DFT results

With PBEsol, we obtain for neutral Mg on the Pt site in InMg2PtSr (space group I4mm) (pure-element reservoirs, 25-atom supercell) an energy of formation of 2.11 eV.
Calculations on a neutral Mg vacancy defect in Mg3Zr4 (space group P63/m) (28-atom supercell, Zr-rich conditions) with HSE06 (remark: doubtful: it includes the strain energy of another functional's geometry) yield an energy of formation of 2.00 eV.
With MACE-MPA-0 (machine-learned potential), we obtain for neutral O in an interstitial position in Au8CaPd4 (space group C2/m) (pure-element reservoirs, 26-atom supercell) an energy of formation of -0.34 eV.
Calculations on a neutral Zr vacancy defect in SiTiZr (space group P31m) (pure-element reservoirs, 27-atom supercell) with r2SCAN yield an energy of formation of 4.72 eV.
With PBEsol, we obtain for a neutral Ge vacancy defect in Au2BaGeSn (space group P4/nmm) (pure-element reservoirs, 30-atom supercell) an energy of formation of 1.65 eV.
With r2SCAN+D3(BJ), we obtain for a neutral Sn vacancy defect (site 3 of 3) in GeO5Sn3 (space group P21) (pure-element reservoirs, 36-atom supercell) an energy of formation of 2.33 eV.
With HSE06, we obtain for a neutral B vacancy (site 1 of 3) in Ga2Al2B3P7 (space group Cm) (42-atom cell, from the pure elements) (remark: doubtful: it includes the strain energy of another functional's geometry) an energy of formation of 3.18 eV.
Calculations on a neutral Sn vacancy defect (site 1 of 3) in PbS4Sn3 (space group Pm) (pure-element reservoirs, 32-atom supercell) with LDA (remark: doubtful: it includes the strain energy of another functional's geometry) yield an energy of formation of 2.38 eV.
Calculations on a neutral Na vacancy (site 1 of 2) in K2Na3AuO4 (space group C2/m) (30-atom cell, from the pure elements) with r2SCAN yield an energy of formation of 3.31 eV.
With rev-vdW-DF2, we obtain for a neutral Ge vacancy defect (next to 2 Ge, 3 Si and 5 W) in Ge5MoSi5W4 (space group Cm) (pure-element reservoirs, 30-atom supercell) (remark: doubtful: it includes the strain energy of another functional's geometry) an energy of formation of 1.23 eV.
Calculations on a neutral Te vacancy (site 1 of 2) in Y4SnPTe2 (space group P2/m) (32-atom cell, from the pure elements) with PBEsol yield an energy of formation of 3.87 eV.
Calculations on a neutral O vacancy defect (site 3 of 4) in Cu4Ga3O8Sc (space group P2/m) (pure-element reservoirs, 32-atom supercell) with HSE06 (remark: doubtful: it includes the strain energy of another functional's geometry) yield an energy of formation of 5.11 eV.
Calculations on a neutral In vacancy defect (site 1 of 5) in GaIn5Se5Te (space group P3m1) (pure-element reservoirs, 36-atom supercell) with r2SCAN+rVV10 (remark: doubtful: it includes the strain energy of another functional's geometry) yield an energy of formation of 2.10 eV.
With HSE06, we obtain for neutral Se on the Sn site in In2Se4SnY (space group P2/m) (pure-element reservoirs, 32-atom supercell) (remark: doubtful: it includes the strain energy of another functional's geometry) an energy of formation of 1.32 eV.
Calculations on a neutral P vacancy (site 2 of 2) in CaPtP (space group Pmc21) (24-atom cell, from the pure elements) with PBEsol (remark: doubtful) yield an energy of formation of 3.07 eV.
Calculations on neutral Co on the Ru site in CoMnRuSn (space group F-43m) (pure-element reservoirs, 32-atom supercell) with PBEsol yield an energy of formation of -0.29 eV.
With rev-vdW-DF2, we obtain for neutral Nb on the W site (next to 2 Nb, 2 Ta and 4 W) in ordered Ta0.6Nb0.4W (space group P2/m) (pure-element reservoirs, 40-atom supercell) (remark: doubtful: it includes the strain energy of another functional's geometry) an energy of formation of 0.14 eV.
With PET-OMat-S (machine-learned potential), we obtain for a neutral K-on-Ag antisite in Rb2KAg3Sb2 (space group R-3m) (32-atom cell, from the pure elements) an energy of formation of 0.40 eV.
Calculations on a neutral Pd vacancy defect (10-fold site) in Pd7Sb2Sn (space group I4/mmm) (pure-element reservoirs, 30-atom supercell) with PET-MAD-S 1.6 (machine-learned potential) yield an energy of formation of 1.11 eV.
Calculations on neutral C on the Si site (next to 1 C) in C2Ge3Si4Sn (space group Cm) (pure-element reservoirs, 30-atom supercell) with HSE06 (remark: doubtful: it includes the strain energy of another functional's geometry) yield an energy of formation of 1.97 eV.
Calculations on a neutral Ir vacancy (next to 6 Ir and 6 Ru) in Ru4Ir5 (space group I4/mmm) (27-atom cell, Ru-rich) with SevenNet-0 (machine-learned potential) yield an energy of formation of 1.77 eV.
With SOGGA, we obtain for neutral H in an interstitial position in Ag6O8Te (space group R-3) (pure-element reservoirs, 30-atom supercell) (remark: doubtful: it includes the strain energy of another functional's geometry) an energy of formation of -0.42 eV.
Calculations on a neutral Al vacancy (next to 4 P) in Al3B2P3As2 (space group R3m) (70-atom cell, from the pure elements) with optB88-vdW (remark: doubtful: it includes the strain energy of another functional's geometry) yield an energy of formation of 3.21 eV.
Calculations on neutral C in an interstitial position in Ag3Au2Y3 (space group P31m) (pure-element reservoirs, 24-atom supercell) with PBEsol yield an energy of formation of 1.73 eV.